amorphous InGaZnO4 of low density (4.75 g/cm³), Zn atom (bonded to 3 O and 1 H; to 3 O without the defect; 1.73 Å from the defect) at interstitial H (charge -1; as H on metal; nearest metals Ga at 1.7 Å, Zn at 1.7 Å, Zn at 3.4 Å, In at 3.6 Å and Zn at 3.6 Å) by HSE06 on r2SCAN geometries (remark: such values missed their lab check; a learned potential made the glass; usually not the lowest form at this charge) → ⁶⁷Zn C_Q -30.9 MHz